compound	symmetry	system	theory	remark	result
Si3Ge (space group P-4m2) in which O replaces 6.25% of the Ge atoms (7.5×10²⁰ cm⁻³)	-	ordered alloy, periodic array of neutral dopants, at the undoped r2SCAN lattice, site symmetry mm2, no spin-orbit coupling	r2SCAN	not checked against measurements	shift on doping of the lowest level into which the conduction band edge splits -1.531 eV; spectral weight of the lowest level into which the conduction band edge splits 8 %; shift on doping of the second-lowest level into which the conduction band edge splits 0.218 eV; spectral weight of the second-lowest level into which the conduction band edge splits 83 %
Si(100)-(2×1), with one H on each dimer atom	-	C atom (in C3H8N; bonded to 3 H and N) of the adsorbed product of the step Si-H* + Hf(NEtMe)4 → Si-NEtMe* + HfH(NEtMe)3, coverage 0.85 per nm²	PBEsol ΔSCF on r2SCAN+rVV10 geometries	not checked against measurements; the product may have lower forms	core-level C 1s binding-energy shift (relative to C bonded to 3 H and N in gaseous Hf(NEtMe)4, a mean over 4 such atoms) -0.60 eV
RuSi	No. 221	silver diffusing by the vacancy mechanism, on Ru's site, paired with a vacancy of Ru	RPBE on r2SCAN geometries	not checked against measurements; an upper bound; activation energies built on it missed their lab check	migration barrier (in all three dimensions) 3.38 eV; top of the highest hop in which the guest moves (above the lowest guest-vacancy pair) 1.55 eV
one Ca atom on free-standing monolayer 1H-WSe2 with a vacancy of one W and all its six Se neighbours	-	-	RPBE on r2SCAN+rVV10 geometries	not checked against measurements; the empty opening is metastable; leaving the opening costs more	barrier to pass through the sheet from where it lands 0.06 eV
clean β-Si3N4(10-10) surface	-	surface N atom (bonded to 3 Si; 2.0 Å below the adsorbate-free surface's top heavy atom; one of 2 alike) beside intact adsorbed CO, coverage 0.76 per nm²	PBEsol ΔSCF on r2SCAN+rVV10 geometries	its lab check passed, but had no case like this; a bond of the surface opens	core-level N 1s binding energy (from the vacuum level of the adsorbate-free surface, calibrated to one measured line) 403.46 eV; core-level N 1s binding-energy shift (relative to the substrate's own line) -0.20 eV
reaction Al(N(CH3)2)(Cp)* → Al(Cp)* + N(CH3)2* on Al/Cu-terminated η2-CuAl(001) (axes b < c < a)	-	-	harmonic transition-state theory on optB88-vdW//rev-vdW-DF2	the same calculation in rev-vdW-DF2 missed its lab check on barriers; no saddle was found on the path	log10 of the forward rate constant in s⁻¹ (200 °C) 6.0; log10 of the forward rate constant in s⁻¹ (300 °C) 7.6; log10 of the forward rate constant in s⁻¹ (400 °C) 8.7; log10 of the backward rate constant in s⁻¹ (300 °C, per site at unit coverages) 11.8
wurtzite AlN	No. 186	pair made of a sulfur atom occupying a nitrogen lattice site and a missing aluminum atom (S_N–v_Al), in its lowest form at each charge	DD-r2SCAN	not checked against measurements	lowest principal value of the elastic dipole (positive if it expands the crystal) (charge 0) 10.8 eV; middle principal value of the elastic dipole (positive if it expands the crystal) (charge 0) 15.2 eV; highest principal value of the elastic dipole (positive if it expands the crystal) (charge 0) 18.0 eV
hydroxylated bixbyite Y2O3(111), with 3.1 bridging OH per nm²	-	surface Y atom (bonded to 5 O, and to N of the adsorbate; 1.3 Å below the adsorbate-free surface's top heavy atom; one of 2 alike) beside the adsorbed product of the step O-H* + Ti(NMe2)4 → O-Ti(NMe2)3* + HNMe2, coverage 0.52 per nm²	PBEsol ΔSCF on r2SCAN+rVV10 geometries	its lab check passed, but had no case like this; the product may have lower forms; less sure for a transition metal in a compound	core-level Y 3d5/2 binding-energy shift (relative to the substrate's own line) 0.10 eV
amorphous Ga2O3	-	O atom (bonded to 4 Ga; 2.90 Å from the defect) at an O vacancy (charge +2; the missing O was bonded to 3 Ga; nearest metals Ga at 1.6 Å, Ga at 2.1 Å, Ga at 2.2 Å, Ga at 3.1 Å and Ga at 3.3 Å)	LAK on r2SCAN geometries	such values missed their lab check; a learned potential made the glass; includes a lasting rearrangement of the glass	quadrupole coupling C_Q of ¹⁷O 1.61 MHz
antipolar orthorhombic Hf0.5Zr0.5O2 (Pbca) with 12.5% of the cations replaced by Y and 6.25% of the anions by F	-	stress-free, one quasi-random Hf14Zr14Y4O60F4 cell	r2SCAN+rVV10	-	effective coordination number of O 3.4; mean bond length of O 2.148 Å; effective coordination number of F 2.9; mean bond length of F 2.229 Å
Ag	Fm-3m	interstitial C, most stable site, C next to 6 Ag, C taken from diamond	r2SCAN+rVV10 on rescaled r2SCAN geometries	the same calculation in r2SCAN missed its lab check on heats of solution	solution energy (without zero-point energy) 4.10 eV
In-Ga-O in the amorphous phase (In:Ga at. ratio 1:1)	-	In atom (bonded to 6 O; 2.66 Å from the defect) at interstitial H (charge +1; as a hydroxyl; nearest metals In at 2.5 Å, In at 2.6 Å, In at 2.7 Å, Ga at 2.8 Å and Ga at 2.8 Å)	r2SCAN	such values missed their lab check, which had only other elements; a learned potential made the glass; includes a lasting rearrangement of the glass	quadrupole coupling C_Q of ¹¹⁵In -149 MHz; field-gradient asymmetry η 0.87
second transition state in the aqueous cleavage of the Si-C bond of SiF3-CH3 (a cluster model of a low-k organosilicate) by water	-	1 further explicit water, in pure water, associative path; at this point: Si-C breaks and 2 H transfers	ωB97M-V/SMD//B3LYP-D4	-	Si-C Wiberg bond order (bond to the leaving group) 0.47; intrinsic atomic orbital charge on the central Si 1.98 e; intrinsic atomic orbital charge on the leaving C -0.91 e
amorphous In-Ga-Zn oxide (In:Ga:Zn = 3:2:1)	-	O atom (bonded to 4 In at 2.07 to 2.30 Å), defect-free, quenched sample 6	r2SCAN	such values missed their lab check; a learned potential made the glass	quadrupole coupling C_Q of ¹⁷O -1.61 MHz; field-gradient asymmetry η 0.58
bare GaN(10-10)	-	surface N atom (bonded to Ga, and to C of the adsorbate; 1.9 Å above the adsorbate-free surface's top heavy atom) beside reacted W(CO)6 (split into C6O5W (on Ga and N) and O (on Ga)), coverage 1.01 per nm²	HSE06 ΔSCF on r2SCAN+rVV10 geometries	its lab check passed, but had no case like this; other products may be lower	core-level N 1s binding energy (from the vacuum level of the adsorbate-free surface, calibrated to one measured line) 403.21 eV; core-level N 1s binding-energy shift (relative to the substrate's own line) 1.42 eV
α-quartz GeO2	No. 152	magnesium atom occupying a germanium lattice site (Mg_Ge), charge +1, spin 3/2, about C2 symmetry, nucleus: Mg with 4 O at 1.90 to 1.97 Å, part of the defect, 1.97 Å from the atom with the most spin	r2SCAN on HSE06 geometries	a lower, rearranged state exists; the ground state is unsure	quadrupole coupling eQVzz/h of ²⁵Mg 7.05 MHz; net spin on the atom (in its Voronoi cell) -0.014 electrons
fcc Cu Σ3(111)[1-10] symmetrical tilt grain boundary with Au solute	-	one solute atom per 0.66 nm²	r2SCAN	not checked against measurements	free-surface segregation energy from a substitutional site in bulk Cu (negative if bound) (solute at its most stable site on either fracture surface) -0.63 eV
zinc-blende Si0.5Ge0.5	No. 216	cobalt atom occupying a silicon lattice site (Co_Si), an ordered alloy, charge -1, spin 1, about Cs symmetry, nucleus: Si with 4 Ge at 2.39 to 2.41 Å, 3.96 Å from the atom with the most spin	PBEsol on HSE06 geometries	the isotropic part lacks core polarization	isotropic ²⁹Si hyperfine coupling a -8.91 MHz; axial ²⁹Si hyperfine coupling b (A∥ = a + 2b) -1.39 MHz
nickel (111) surface, bare before adsorption, with 14.4 × 10¹⁴ S atoms/cm² adsorbed	-	0.62 nm² cell	r2SCAN+rVV10	a rebuilt layer, which a real surface needn't reach; from a provisional projection; its electronic state is in doubt	mean S-Ni ICOHP (added S bonded to 4 Ni) -2.51 eV; mean S-Ni bond order ICOBI (added S bonded to 4 Ni) 0.39
H adatom on the Ni-terminated (100) facet of δ-Ni2Si, with lattice parameters b < a < c and 15.3 Si atoms per nm² preadsorbed	-	1.05 nm² cell	optB88-vdW//rev-vdW-DF2	the same calculation in rev-vdW-DF2 missed its lab check on clean surfaces	formation energy (against H2(g)) -0.39 eV; change in adsorption energy from the clean surface (positive if weaker) -0.18 eV
polar-face SiO2/4H-SiC structure with one Si atom near the interface replaced by La	-	0.9 Å into the 4H-SiC from interface 2, the C face, (000-1), of 4H-SiC against SiO2, at a site bonded to 4 C	HSE06	one site in one model; shallow levels aren't counted; includes a wider rearrangement of the stack; its depth differs with its charge	stable charge with the Fermi level at the VBM of 4H-SiC 1 e; stable charge with the Fermi level at the CBM of 4H-SiC -3 e
clean monoclinic ZrO2(-111) slab	-	N atom (bonded to N) of intact adsorbed N2O, coverage 0.75 per nm²	r2SCAN+rVV10	-	bond length N-N 1.12 Å; height above the adsorbate-free surface's top heavy atom 2.5 Å
OH-terminated α-cristobalite SiO2(101) with 4.9 single Si-OH groups per nm²	-	band of the Si-O stretch of OH bonded to Si (mixed with the motion of the slab's own bonds; the higher in wavenumber of 2 such; 2 modes per cell) at the reacting site after the step O-SiMe3* + ZrCl4 → O-ZrCl3* + SiMe3Cl (earlier: SiMe3(NMe2) binds at O-H and loses NMe2 as HNMe2), 1.6 nm² cell	PBEsol	the product may have lower forms	mean length of the stretching bonds 1.623 Å
a-InGaZnO (In:Ga:Zn = 4:1:1)	-	In atom (bonded to 5 O; 3.24 Å from the defect) at an O vacancy (charge +2; the missing O was bonded to 2 In and 1 Ga; nearest metals In at 2.5 Å, Ga at 2.6 Å, In at 2.6 Å, In at 3.2 Å and In at 3.5 Å)	r2SCAN	such values missed their lab check, which had only other elements; a learned potential made the glass	quadrupole coupling C_Q of ¹¹⁵In -191 MHz; field-gradient asymmetry η 0.54
β-PbF2 (111) facet	-	reaction Pb* + F* + SiH4(g) → PbH* + SiH3F(g) at a top Pb atom (originally bonded to 7 F), 1.35 nm² cell	RPBE//r2SCAN+rVV10	not checked against measurements; may include a rearrangement of the surface	reaction energy of the ligand's uptake 1.63 eV
reaction N2H4* → 2 NH2* on Ir(111) precovered with 2.5 Me-amd per nm²	-	1.61 nm² cell, Me-amd: N,N'-dimethylacetamidinate	r2SCAN+rVV10//rev-vdW-DF2	the same calculation in rev-vdW-DF2 missed its lab check on clean surfaces' barriers; any barrier to entering the layer is left out	energy of the transition state relative to the gas-phase reactant -1.09 eV
bilayer of α-In2Se3-type In2S3 (fourfold side up) on α-In2Se3-type In2S3 (fourfold side down) in AbBcA AcBbA stacking	-	under a vertical pressure of 8 GPa, sites lettered from the bottom, anions in capitals	rev-vdW-DF2	not checked against measurements; a layer's own planes slip at some shifts, so it may keep its form only by symmetry	energy (enthalpy) relative to AbBcA BaCcB stacking 607.65 meV per unit cell; interlayer spacing between the facing atomic planes 3.045 Å
hydrogen interstitial close to the amorphous HfO2/amorphous In2O3 interface	-	3.4 Å into the amorphous HfO2 from interface 1, bonded to 1 O at charge +1, bonded to 2 Hf at charge -1	HSE06	one site in one model; shallow levels aren't counted; its depth differs with its charge	stable charge across the gap of amorphous In2O3 1 e
a-InGaZnO (In:Ga:Zn = 2:1:2)	-	Ga atom (with a share of the trapped electrons; neighbours O at 1.85, 1.85 and 1.91 Å; nearest metal Zn at 2.72 Å; 1.6 Å from the defect) at an O vacancy (charge 0; the missing O was bonded to 1 In, 1 Ga and 1 Zn; nearest metals Ga at 1.6 Å, In at 1.6 Å, Zn at 2.0 Å, In at 3.3 Å and Zn at 3.4 Å)	r2SCAN ΔSCF	not checked against measurements; a learned potential made the glass	core-level Ga 2p binding-energy shift (relative to its element's mean in the defect-free film) -0.08 eV
dissociation of adsorbed Si3H8 into SiH3SiHSiH3* and H* on Si-terminated CoSi2(111) bearing 3.6 CO per nm²	-	1.12 nm² cell	rev-vdW-DF2	not checked against measurements; an adsorbed state may be short-lived	reaction energy (each species adsorbed separately) -0.66 eV
rhombohedral LaAlO3	-	palladium atom occupying a lanthanum lattice site (Pd_La)	DD-RSH-CAM	-	distance from the Pd atom to its nearest neighbour, O (charge +1) 1.85 Å; displacement of the Pd atom from the lattice site (charge +1) 1.00 Å; distance from the Pd atom to its nearest neighbour, O (charge 0) 2.03 Å; displacement of the Pd atom from the lattice site (charge 0) 0.92 Å; distance from the Pd atom to its nearest neighbour, O (charge -1) 2.15 Å; displacement of the Pd atom from the lattice site (charge -1) 0.75 Å
zinc-blende GaAs	-	pair made of a silicon atom occupying an arsenic lattice site and a missing arsenic atom (Si_As–v_As), in its lowest form at each charge	HSE06	-	transition level above the valence band top at a hydrostatic volume change of -1.5% (+2/0) 0.222 eV; transition level above the valence band top at a hydrostatic volume change of +1.5% (+2/0) 0.428 eV; transition level above the valence band top at -2% biaxial strain in the (001) plane in the most favourable orientation (+2/0) 0.053 eV; transition level above the valence band top at +2% biaxial strain in the (001) plane in the most favourable orientation (+2/0) 0.319 eV; transition level above the valence band top at -1% strain under uniaxial stress along [110] in the most favourable orientation (+2/0) 0.198 eV; transition level above the valence band top at +1% strain under uniaxial stress along [110] in the most favourable orientation (+2/0) 0.319 eV